DFT results

We ran r2SCAN+rVV10 on Li₄ZnGe₂Te₃S₄ in No. 5 and found that its volume is 23 Å³/atom.

When Sc₂Os(321) in No. 140 is calculated with r2SCAN meta-GGA, the electron work function is 3.3 eV.

We ran r2SCAN meta-GGA on RbCa₅Nb₆O₁₉ in No. 26 and found that its net spin moment is 0.0 μB/atom.

We ran r2SCAN meta-GGA on Ta₄MoC₅(310) in No. 87 (remark: on (310), O next to Ta, H to C) and found that its dissociative chemisorption energy of H₂O with fragments on neighbouring sites at the r²SCAN level is -1.25 eV.